Computed values

## GaSb, Ga_Sb, under the most favorable growth conditions for the defect
r2SCAN+rVV10 with HSE06 band edges results
remark: further charges may be stable
formation energy at the VBM for charge state 0: 1.03 eV
formation energy at the VBM for charge state -1: 1.16 eV
formation energy at the VBM for charge state -2: 1.42 eV

## rutile SnO₂, Si_Sn
DD-RSH-CAM results
ZPL position for electron capture by a center of charge +1: 2.30 eV
dFC (electron capture, initial charge state +1): 1.42 eV
mean energy of the phonons coupled to electron capture by a center of charge +1: 58 meV
Huang–Rhys factor (lower bound) for electron capture in the +1 charge state: 24.6
classical barrier for nonradiative electron capture in the +1 charge state: 0.14 eV
PL peak position for radiative electron capture by the +1 charge state: 0.88 eV

## Mo₂MgSi₂ (P4/mbm, no. 127), (001) facet, terminated by half a plane of MgSi₂ over 2 Mo
r2SCAN results
surface energy σ: 2.67 J/m²

## NiTiGe (Pnma, no. 62), (001) facet, terminated by Ni over Ge
r2SCAN results
WF: 4.50 eV

## AuPd₃Mg₄ (R3̄m, no. 166), (011̄8) facet, terminated by AuPd3Mg4 over AuPd3Mg4
r2SCAN results
WF: 4.12 eV

## Cr₂Al₄O₉ (P3̄c1, no. 165), (011̄1) facet, terminated by half a plane of O over Al, half a plane of O and O, from the bulk band edges
r2SCAN+U results
ionization potential: 6.31 eV

## VO₃ (C2/m, no. 12), (001) facet, terminated by half a plane of O over half a plane of O and 2 O
r2SCAN+rVV10 results
surface energy σ: 0.08 J/m²

## Ni₄HfP₂ (P4₂/mnm, no. 136), (110) facet, terminated by half a plane of Ni over 2 Ni and P and, on the other side, terminated by half a plane of Ni over Hf₂P₂
r2SCAN results
average surface energy: 2.10 J/m²
average tensile surface stress (τ11 + τ22)/2: 2.6 N/m